With r2SCAN+rVV10, we obtain for a-SiLaAlON (21.1 at.% Si, 13.6 at.% La, 3 at.% Al, 53 at.% O and 9.4 at.% N) (remark: a learned potential made the glass; this method failed its lab check; its conductivities tend to be low) a Allen-Feldman thermal conductivity at 300 K of 0.679 W/(m K) and a thermal diffusivity at 300 K of 0.335 mm²/s.

With r2SCAN+rVV10, we obtain for a-Se-Te-As (27 at.% Te and 14 at.% As, balance Se) (remark: a learned potential made the glass; this method failed its lab check; its conductivities tend to be low) a Allen-Feldman thermal conductivity at 300 K of 0.138 W/(m K) and a thermal diffusivity at 300 K of 0.110 mm²/s.